Computed values

- alpha-quartz SiO<sub>2</sub> [P3<sub>2</sub>21, No. 154], interstitial Na (Na<sub>i</sub>), charge 0, spin 1/2, about C1 symmetry, nucleus: O with 2 Si at 1.60 to 1.76 Å and 1 Na at 2.42 Å, 1.76 Å from the atom with the most spin: r2SCAN on HSE06 geometries (remark: this charge is never the stable one) C<sub>Q</sub>(¹⁷O) -3.82 MHz, Voronoi spin population of the atom 0.131 electrons
- SiHF<sub>2</sub>/Ir(111): rev-vdW-DF2 net atoms-in-molecules (AIM) charge of the adsorbate 0.39 e, adsorbate-induced work function change, one adsorbate per 1.03 nm² 0.35 eV, wavenumber of the stiffest harmonic adsorbate mode 2151 cm^-1
- clean Si(001) 2×1, reaction Si3H8(g) → SiH(SiH3)2* + H* (dissociative adsorption) at the two atoms of one dimer (bare Si and bare Si), periodic surface cell, 2.36 nm²: r2SCAN+rVV10 (remark: this method missed its lab check on barriers) transition-state energy relative to the adsorbed state 0.28 eV, transition-state energy relative to the separated reactants -0.50 eV, barrier for the reverse reaction 2.23 eV, maximum uphill energy along the reaction pathway, from any state to any later one 0.28 eV
- clean (0001) facet of Ru, reaction HfCp(NMe2)3 → C11H22HfN3* + H* (by C-H scission; HfCp(NMe2)3 = (cyclopentadienyl)tris(dimethylamido)hafnium) at a full inhibitor layer of diethyl sulfide (bound by Et2S → C2H5S* + C2H5*; 2.5 per nm²), less one molecule per cell,, simulation cell cross-section 1.57 nm²: r2SCAN+rVV10 (remark: not checked against measurements) transition-state energy relative to the separated reactants -1.15 eV, ΔE‡ (from the adsorbed state) 0.63 eV, transition-state destabilization by the inhibitor (positive if raised), inhibited minus uninhibited surface at their respective best sites 1.90 eV, reaction energy from the separated reactants to the adsorbed products -1.93 eV